When a V_Zr× center in ordered Hf0.75Zr0.25N [No. 160] (32-atom cell) is calculated with rMS-RPBEl, the density of states within about 0.4 eV of the Fermi level is 0.313 states/eV per atom. When a (110)-oriented surface of intermetallic Y3Ru2Zn [No. 123] (7.2 Å film) is calculated with PBEsol, the density of states within about 0.2 eV of the Fermi level is 0.964 states/eV per atom. We ran PBEsol on Fe3Ni4Al [C2/m] and found that its density of states within about 0.4 eV of the Fermi level is 0.833 states/eV per atom, its spin polarisation near the Fermi level is -42.66 % and its largest spin moment on one atom is 2.497 μB. We ran HSE06 on ordered Sc0.5Al0.5N [No. 156] and found that its theoretical band gap is 4.36 eV. When CdZn3Se2Te2 [P3m1] is calculated with PBEsol, the theoretical band gap is 0.00 eV. We ran HSE06 on a (11-20)-oriented surface of ordered Cs0.8K0.2H [No. 166] (4.3 Å film) and found that its electron affinity is 0.64 eV. We ran r2SCAN on a S_O center (site 4 of 8) in titanium vanadium niobium oxide (TiV2NbO8) [No. 6] (1 in 16) and found that its lattice constant a is 5.685 Å, its lattice constant b is 3.694 Å, its lattice constant c is 9.326 Å, its mean distance from the doped site to its 3 nearest neighbours is 2.493 Å and its change in volume per atom is -3.782 %. We ran HISS on a (11-20)-oriented surface of mercury zinc sulfide (HgZn2S3) [No. 156] (5.8 Å film) and found that its theoretical band gap is 3.20 eV. When AgSeO3 [No. 11] is calculated with rVV10, the energy of formation is -0.53 eV/atom. We ran N12 on a V_Co× center (next to 8 Co and 4 Ni) in intermetallic Co5Ni4 [No. 139] (27-atom cell) and found that its density of states within about 0.4 eV of the Fermi level is 1.202 states/eV per atom, its spin polarisation near the Fermi level is -61.57 %, its net spin moment of the cell is 29.15 μB and its largest spin moment on one atom is 1.647 μB. We ran r²SCAN+SOC on a Ge_Ga center (site 2 of 3) in intermetallic MgLa2Zn3Ga4 [No. 21] (1 in 12) and found that its density of states within about 0.4 eV of the Fermi level is 0.304 states/eV per atom. We ran PET-OMat-S+D3(BJ) (machine-learned potential) on In2Ga2AlSb5 [I-4m2] (remark: without LO-TO splitting) and found that its top optical phonon is 317 cm-1.